DFT results

## BiHf<sub>2</sub>Sb<sub>2</sub>Sn [#8]
HSE06 hybrid DFT results
calculated band gap E<sub>g</sub>: 0.00 eV

## HfZr2GeO8 [I-42m]
HSE06 hybrid DFT results
calculated band gap E<sub>g</sub>: 5.83 eV

## CsRb2BiF6 [R3]
HSE06 hybrid DFT results
calculated band gap E<sub>g</sub>: 6.23 eV

## ordered Zr<sub>0.5</sub>Ti<sub>0.5</sub>Si<sub>2</sub> [#12]
r2SCAN meta-GGA results
calculated band gap E<sub>g</sub>: 0.00 eV

## Al<sub>3</sub>PSb<sub>2</sub> [#44], +4.5% isotropic strain within the (001) plane
r2SCAN meta-GGA results
calculated band gap E<sub>g</sub>: 0.99 eV

## GeHfO<sub>8</sub>Sn<sub>2</sub> [#47]
HSE06 hybrid DFT results
calculated band gap E<sub>g</sub>: 3.10 eV

## ordered Hg<sub>0.75</sub>Zn<sub>0.25</sub>Se<sub>0.25</sub>S<sub>0.25</sub>Te<sub>0.5</sub> [#38]
DFT-LDA results
calculated band gap E<sub>g</sub>: 0.00 eV

## Cd<sub>3</sub>PbSeTe<sub>3</sub> [#160]
HSE06 hybrid DFT results
calculated band gap E<sub>g</sub>: 1.35 eV

## ordered Hg<sub>0.4</sub>Zn<sub>0.6</sub>S<sub>0.4</sub>Te<sub>0.6</sub> [#160]
DFT-LDA results
calculated band gap E<sub>g</sub>: 0.00 eV

## ClGeH<sub>3</sub> [#36], P = 6 GPa
mBEEF results
calculated band gap E<sub>g</sub>: 5.27 eV

## ordered In<sub>0.75</sub>Ga<sub>0.25</sub>Bi [#215]
TPSS results
calculated band gap E<sub>g</sub>: 0.00 eV

## CdGe<sub>2</sub>P<sub>4</sub>Sn [#82]
HSE06 hybrid DFT results
calculated band gap E<sub>g</sub>: 0.00 eV

## B<sub>4</sub>Ta<sub>2</sub>Ti [#71]
r2SCAN meta-GGA results
calculated band gap E<sub>g</sub>: 0.00 eV

## O<sub>4</sub>Sc<sub>2</sub>Sr [#40], biaxially strained by +1% in the (010) plane, cell otherwise fixed
r2SCAN+SOC results
calculated band gap E<sub>g</sub>: 4.02 eV

## ordered Na<sub>0.5</sub>Li<sub>2.5</sub>H<sub>2</sub>At [#21]
r2SCAN meta-GGA results
calculated band gap E<sub>g</sub>: 3.65 eV

## RbSeTeY [#160]
rev-vdW-DF2 results
calculated band gap E<sub>g</sub>: 1.31 eV

## AuLaMgPt [#160]
N12-SX results
calculated band gap E<sub>g</sub>: 0.00 eV

## BrCsF<sub>6</sub> [#166], +2.25% isotropic strain within the (11-20) plane
DFT (PBEsol) results
calculated band gap E<sub>g</sub>: 3.93 eV

## SnPtS3Se [C2/m]
HSE06 hybrid DFT results
calculated band gap E<sub>g</sub>: 1.55 eV

## ordered Mg<sub>0.25</sub>Zn<sub>0.25</sub>Cd<sub>0.5</sub>S<sub>0.5</sub>Se<sub>0.5</sub> [#6]
RS-DDH results
calculated band gap E<sub>g</sub>: 2.44 eV

## Ag3CuAl2 [P3m1]
r2SCAN-L results
calculated band gap E<sub>g</sub>: 0.00 eV

## Hf<sub>2</sub>NiV<sub>3</sub> [#166], fixed Ta<sub>2</sub>V<sub>3</sub>Ni cell
PBEsol+DMFT results
calculated band gap E<sub>g</sub>: 0.00 eV

## BaFGeSc [#129], fixed BaAlGeF cell
HSE06 hybrid DFT results
remark: doubtful
calculated band gap E<sub>g</sub>: 0.27 eV

## ordered LiIn<sub>0.5</sub>Ga<sub>0.5</sub>O<sub>2</sub> [#82], P = 12 GPa
rMGGAC results
remark: doubtful: the run may have ended in a false, metastable or unconverged electronic or spin state
calculated band gap E<sub>g</sub>: 3.44 eV